First-principles data

Crystal & Symmetry & System & Method & Remark & Result \\
\hline
H/Ir(100) with 6.8 H atoms nm⁻² adsorbed on the originally clean surface & - & in-plane supercell area: 1.18 nm2 & rev-vdW-DF2//r2SCAN+rVV10 & r2SCAN+rVV10 missed its lab check on level shifts & work function 5.73 eV; Δφ vs. the unmodified surface -0.07 eV \\
the reaction Ni(CH3C(O)CHC(CH2)O)(acac)* → Ni(acac)* + CH3C(O)CHC(CH2)O* on Ni/Si-terminated NiSi(111) & - & acac: acetylacetonate & harmonic transition-state theory on rev-vdW-DF2 & this method missed its lab check on barriers; the surface itself rearranges; close to its periodic image, so may depend on the cell's size; the barrier may be too low, as DFT didn't follow the whole path & log10 of the reverse rate coefficient in s⁻¹ per surface site at 300 °C, for unit coverages of the reacting species -1.1 \\
reaction Al(CH3CH(CH2)CH3)(iPr-amd)* → Al(iPr-amd)* + CH3CH(CH2)CH3* on Al/Ni-terminated NiAl(110) & - & iPr-amd: N,N'-diisopropylacetamidinate & harmonic transition-state theory on rev-vdW-DF2 & this method missed its lab check on barriers & log10 of the rate constant of the forward reaction in s⁻¹ at 200 °C 6.7; log10 of the rate constant of the forward reaction in s⁻¹ at 300 °C 8.0; log10 of the rate constant of the forward reaction in s⁻¹ at 400 °C 8.9; log10 of the reverse rate coefficient in s⁻¹ per surface site at 300 °C, for unit coverages of the reacting species 9.6 \\
TiN & Fm-3m & free-standing 0.45 nm thick (110) film, 3 atomic layers, 300 K, current along [1-10] & RPBE on rescaled r2SCAN geometries & not checked against measurements & ballistic conductance normalised to width 5.39 G₀/nm; ballistic conductance per unit cross-sectional area 0.922 ×10¹⁵ S/m²; ballistic conductance per unit area relative to bulk 0.749; conductivity normalised by its bulk value at the same constant τ 0.468 \\
low quartz (silicon(IV) oxide) & - & Se dopant on an O site & DD-RSH-CAM & - & emission linewidth at 300 K for electron capture by the +1 charge state 0.75 eV \\
Sb adatom on a free-standing 1T-TiS2 monolayer containing a single top-layer S vacancy & - & at the transition state for crossing the sheet & r2SCAN+rVV10 & - & h above the central plane of the sheet -1.91 Å; Q_B(Sb) 0.67 e; Hirshfeld magnetic moment of Sb 0.02 μ_B; total magnetic moment 3 μ_B; shortest Sb–S interatomic distance 2.50 Å; shortest Sb–Ti interatomic distance 2.86 Å \\
gas-phase reaction [ZnH(NEt2)]2 → 2 ZnH(NEt2) & - & - & PBE0-D3(BJ) & not checked against measurements & ΔH_diss(298 K) 124.0 kJ mol⁻¹; reaction entropy change at 298 K, 1 bar 184 J/(mol K) \\
Ru(0001) (clean surface) & - & reaction Ru(dmbd)(CO)3 → Ru(dmbd)(CO)3* (between the inhibitors; Ru(dmbd)(CO)3 = tricarbonyl(2,3-dimethylbutadiene)ruthenium) at a full inhibitor layer of ethanol (bound by EtOH → C2H5O* + ½ H2; 5.7 per nm²), less one molecule per cell,, 1.57 nm² slab cell, gas phase at 10 Pa & transition-state theory on optB88-vdW//r2SCAN+rVV10 & not checked against measurements; from a constrained structure, not a true saddle; other bonds change too; the inhibitors move aside, over an unknown barrier; the top may be a constrained point on the way into the layer; with estimated vibrations & log10 of the net turnover frequency in s⁻¹ at 150 °C, neglecting competing reactions -17.8; log10 of the net turnover frequency in s⁻¹ at 250 °C, neglecting competing reactions -14.9; log10 of the net turnover frequency in s⁻¹ at 350 °C, neglecting competing reactions -12.8 \\
gas-phase reaction ZnCl(NHiPr) → ZnCl(NH2) + propene & - & - & transition-state theory on r2SCAN-D4//PBE0-D3(BJ) & not checked against measurements & log10 k∞ (s⁻¹) at 200 °C -14.8; log10 k∞ (s⁻¹) at 300 °C -9.9; log10 k∞ (s⁻¹) at 400 °C -6.5 \\
gaseous WHF3 & - & - & PBE0-D3(BJ) & - & total dipole moment 0.77 D; orbital energy of the HOMO -6.55 eV; calculated HOMO-LUMO energy gap 4.62 eV; zero-point energy (ZPE) 30.7 kJ mol⁻¹; standard-state entropy at 298 K 339 J/(mol K); harmonic vibrational frequency of the most intense IR band 690 cm^-1 \\
H2SO5-induced Ge–Ge bond oxidation in a GeH2(GeH3)-GeH3 cluster modeling elemental Ge under aqueous conditions & - & 3 additional explicit water molecules, 1 M preassociated etchant, single-step oxidation & B3LYP-D4/C-PCM & this method missed its lab check; B3LYP-D4 and ωB97M-V disagree, so the saddle may be misplaced; ωB97M-V's barriers for Ge and SiGe are far above those from measured etch rates & Gibbs free energy rise ΔG (25 °C, between the two barrier-defining points of ωB97M-V) 112.7 kJ mol⁻¹ \\
4H-SiC(0001) surface whose top silicon atoms each carry one chemisorbed OH & - & N atom (in C5H9N2, which has no bond to the surface; bonded to 3 C; one of 2 alike) of reacted 1,3-dimethylimidazol-2-ylidene (turned into C5H9N2 (with H from the slab, with no bond to the surface)), adsorbed at an areal density of 1.02/nm² & r2SCAN on r2SCAN+rVV10 geometries & an idealized termination; other products may be lower & ground-state q_Bader(N) -1.34 e; peak-to-peak variation of the initial-state nitrogen 1s shift among like atoms 0.05 eV \\
isolated K atom on free-standing monolayer 1H-MoS2 with one ring bounded by three vacant S columns & - & at its landing site & r2SCAN+rVV10 & - & Q_B(K) 0.88 e; Hirshfeld magnetic moment of K 0.00 μ_B; total magnetic moment 1 μ_B; shortest K–S interatomic distance 3.35 Å; shortest K–Mo interatomic distance 3.63 Å \\
Cu (copper) & #225 & sulfur at a substitutional copper site at the extrinsic stacking fault on the (111) plane & RPBE on r2SCAN geometries & not checked against measurements & segregation energy at the site closest to the fault plane (negative = bound) -0.121 eV \\
H/Si(100)-(2×1) (1 H per dimer atom) + HF (1.7 nm⁻²) & - & recoil ejection of F from the surface, F atom 0.13 Å below the topmost atom, with 1 F-Si bond to the surface, 7.781 eV recoil along the outward surface normal, 1.18 nm² cell, 0 K, single trajectory & r2SCAN molecular dynamics & - & change in potential energy ΔU at t = 6.26 fs 1.37 eV; change in potential energy ΔU at t = 13.45 fs 3.00 eV; change in potential energy ΔU at t = 20.51 fs 4.04 eV; change in potential energy ΔU at t = 31.01 fs 5.13 eV; change in potential energy ΔU at t = 43.01 fs 5.90 eV; change in potential energy ΔU at t = 58.01 fs 6.30 eV \\
wurtzite ZnO & P63mc & Pb on Zn's site & DD-RSH-CAM & spin-orbit coupling matters here, and is left out; the host's gap may be too wide & (2+/+) defect level above the top of the valence band 2.14 eV; (2+/+) defect level below the bottom of the conduction band 1.80 eV; (+/0) defect level above the top of the valence band 2.63 eV; (+/0) defect level below the bottom of the conduction band 1.31 eV \\